Computed values

Q: What does DFT-HSE06 give for a neutral As-on-Be antisite defect (As_{Be}) in NaLiBe2As2 [#164] (54-atom supercell)?
A: The theoretical maximum bandgap in the neighbourhood of the Fermi energy is 1.309 eV and the theoretical energy gap between occupied and unoccupied states is 0.000 eV.

Q: What does mBEEF give for a (11-20)-oriented CsICl6 surface [#166] (film thickness 10.0 Å) (remark: doubtful: it includes the strain energy of another functional's geometry)?
A: The surface formation energy is 0.1 J m-2.

Q: What does rVV10 give for C substituting for In (C_{In}) in β-InSe [#194] (1-in-16 replacement) (remark: doubtful: the moment doesn't fit the electron count, so bands are partly filled on this k-mesh)?
A: The theoretical energy gap between occupied and unoccupied states is 0.000 eV.

Q: What does DFT-r2SCAN give for ScRuNiSi2 [#119]?
A: The lattice parameter a is 3.859 Å and the unit-cell parameter c is 9.810 Å.

Task: estimate the DFT-PBEsol result for Ti2CrCoPt2Al2 [P-4m2].
Answer: density of states within about 0.4 eV of the Fermi energy 0.587 states/eV per atom, DOS spin polarization near EF 11.83 % and maximum site-projected spin moment 1.107 μB

Task: estimate the PBEsol+DMFT result for a (11-20)-oriented Rh3NiGa2 surface [#164] (film thickness 4.2 Å).
Answer: max. long-lived d moment (PM state) 0.463 μB, instantaneous d-shell moment (maximum over sites) 1.199 μB and QP mass enhancement 1.704

Q: What does DFT-r2SCAN give for Pb substituting for Ir (Pb_{Ir}) in TaIrSi [#62] (1-in-8 replacement)?
A: The energy of substitution is 6.5 eV.

Task: estimate the PBEsol+SOC result for vanadium substituting for Cd in MgCdHgTe3 [#115] (1-in-4 replacement) (remark: doubtful: the moment doesn't fit the electron count, so bands are partly filled on this k-mesh).
Answer: net μ_spin per cell 2.843 μB, maximum site-projected spin moment 2.438 μB and maximum absolute local orbital moment 0.030 μB

Q: What does DFT-PBEsol give for a neutral Co-on-In antisite defect (Co_{In}) (8-fold site) in CoAuIn3 [#156] (30-atom supercell) (remark: doubtful: the average over energy may be far from the value at the Fermi level itself, and can even change the other way)?
A: The density of states within about 0.4 eV of the Fermi energy is 0.532 states/eV per atom.

Task: estimate the r2SCAN+rVV10 result for Au substituting for Sn (Au_{Sn}) in tetragonal rutile SnO2 (1-in-8 replacement) (remark: doubtful).
Answer: net μ_spin per cell 0.500 μB and maximum site-projected spin moment 0.210 μB

Q: What does QSGW give for MgBeSn2As4 [#82]?
A: The theoretical band gap Eg is 1.5 eV.

Q: What does DFT-HSE06 give for a neutral missing Ti atom (v_{Ti}) (next to 3 O) in Ti8CO4 [#115] (26-atom supercell)?
A: The density of states within about 0.4 eV of the Fermi energy is 0.436 states/eV per atom.